{"compound": "diamond-cubic Ge", "space_group": "Fd-3m", "method": "PBEsol", "d(Ge–Ge) for the 4 nearest Ge neighbours [angstrom]": 2.47}